Simulation summary

monoclinic zirconium dioxide in #14, pair made of zirconium-site scandium and zirconium-site scandium, charge -1, spin 1/2, about C1 symmetry, nucleus: Zr with 7 O at 2.05 to 2.24 Å, 2.24 Å from the atom with the most spin | hybrid DFT (HSE06) (remark: this charge is never the stable one; the isotropic part lacks core polarization) | axial ⁹¹Zr hyperfine coupling b (A∥ = a + 2b): 0.54 MHz